Calculated properties

When ordered W0.5Mo0.5 in R-3m, No. 166 is calculated with PBE, the near-Fermi-level density of states (DOS, window half-width ≈ 0.2 eV) is 0.775 states/eV per atom, the ⟨vF⟩ is 6.679 10⁵ m/s and the total energy with respect to the Cmmm structure is 387.1 meV/atom.

We ran r2SCAN on Pb3Zn2SeTe4 in C2/m (-0.8% uniaxial strain along [100]) and found that its E(ε) − E(0) is 0.074 meV/atom and its axial stress under uniaxial loading (tensile positive) is -0.090 GPa.

We ran PBE on ordered Ga0.5Al0.5Sb in P-4m2, No. 115 (remark: without LO-TO splitting) and found that its maximum zone-center phonon frequency (no LO-TO splitting) is 316 cm⁻¹.

When cubic Rb3Bi is calculated with HSE06+D3(BJ), the theoretical band gap is 0.56 eV.

We ran PBEsol on ScVMo2 in P2/m (+3% biaxial strain in the (010) plane) and found that its volume per atom is 16.0 Å3/atom.

When BaCa2Mn2O7 in Cmcm is calculated with PBE+U, the unit-cell parameter a is 19.70 angstrom, the unit cell dimension b is 5.465 angstrom and the c lattice constant is 5.440 angstrom.

When HfRhGe in P-62m is calculated with r2SCAN, the volume per atom is 16.3 Å3/atom.

In experiments on SiO2 (P42/mnm), the bulk modulus is 313 GPa (stishovite (rutile type), fitted with K' = 1.7). We ran PBE on stishovite (SiO2) in P42/mnm and found that its compression modulus is 270 GPa.

We ran PBEsol on ordered Ge0.25Si0.75 in P3m1, No. 156 and found that its lowest optical phonon frequency at Γ (imaginary shown as negative) is 65.52 cm⁻¹.

When BaSrSn2Se6 in Imm2, No. 44 is calculated with LAK (remark: doubtful: the gap is so narrow that the bands may be crossed or inverted), the theoretical band gap is 0.11 eV.

When TaSiC2 in P3m1 is calculated with PET-OMat-S (machine-learned potential), the lowest optical phonon frequency at Γ (imaginary shown as negative) is 40.86 cm⁻¹.

When BeZnO2 in P3m1, No. 156 is calculated with SevenNet-0 (machine-learned potential), the formation energy per atom is -1.97 eV/atom.

We ran r2SCAN on Ni2Ga2N in P4/mmm, No. 123 and found that its near-Fermi-level density of states (DOS, window half-width ≈ 0.2 eV) is 0.485 states/eV per atom.

When an ultrathin sheet of ZnGeI4 is calculated with PW91, the E_vac − E_CBM is 4.02 eV.

Experiment gives unstrained InSe (hexagonal) a band gap of 1.32 eV (30 K). When monoclinic InSe (+2.25% strain applied along the [010] axis) is calculated with GW (G₀W₀@PBE), the theoretical band gap is 1.00 eV.

When ordered AlP0.5As0.5 in R3m, No. 160 (+2.4% equibiaxial strain in (0001)) is calculated with PBEsol, the lowest optical phonon frequency at Γ (imaginary shown as negative) is 87.35 cm⁻¹ and the mean clamped-ion dielectric constant is 9.105.

When unstrained GaN (zincblende, F-43m) is measured, the density is 6.095 g/cm³. We ran PBEsol on zinc-blende GaN in F-43m (+1.2% biaxial strain in the (001) plane) and found that its density ρ is 6.053 g/cm³, its average nearest-neighbor distance is 1.954 angstrom, its shortest Ga nearest-neighbour distance is 1.954 angstrom, its maximum distance from Ga to its first-shell neighbors is 1.954 angstrom and its lattice strain Δd/d0 of the (001) planes is -1.322 %.

As measured, TiAl3 (I4/mmm) has a shear modulus of 93 GPa (tI8, polycrystal, average of single-crystal constants), a Young's modulus of 217 GPa, a C11 of 217.7 GPa (tetragonal, single crystal), a C12 of 57.7 GPa (tetragonal, single crystal) and a C13 of 45.5 GPa (tetragonal, single crystal). We ran PBE on D022 TiAl3 and found that its near-Fermi-level density of states (DOS, window half-width ≈ 0.2 eV) is 0.446 states/eV per atom, its polycrystalline shear modulus in the Voigt-Reuss-Hill approximation is 87.17 GPa, its E_Hill is 205.3 GPa, its elastic constant C11 is 193.3 GPa, its elastic constant C12 is 84.44 GPa and its elastic constant C13 is 46.29 GPa.

When PtGe2 in Pnnm, No. 58 is calculated with vdW-DF-cx (remark: doubtful: it includes the strain energy of another functional's geometry), the formation energy per atom is -0.35 eV/atom.

When MoSeTe in P6_3mc, No. 186 (+1% equibiaxial strain in (0001)) is calculated with PBE+D3(BJ) (remark: doubtful), the static εr is 17.6.

We ran rSCAN on Na2O in Pn-3m, No. 224 and found that its theoretical band gap is 1.01 eV.

When MgTiNi2Bi2 in R3m, No. 160 (+1% equibiaxial strain in (0001)) is calculated with PBEsol (remark: doubtful: the gap is so narrow that the bands may be crossed or inverted), the theoretical band gap is 0.09 eV.

When GaInN2 in P3m1 is calculated with PBEsol, the density ρ is 6.576 g/cm³, the average nearest-neighbor distance is 1.994 angstrom, the unit-cell parameter a is 3.356 angstrom, the c lattice constant is 5.503 angstrom and the average nearest-neighbor distance at the 4-coordinate In site is 2.121 angstrom.

Measurements on In0.5Al0.5N (alloy, wurtzite, P63mc) find an optical gap of 2.56 eV (film, sputtered on sapphire, degenerate n-type 10^20-10^21 cm-3, Burstein-Moss shifted). When ordered In0.5Al0.5N in R-3m, No. 166 (lattice fixed to that of ScAlN2) is calculated with PBEsol, the theoretical Eg^dir is 2.679 eV.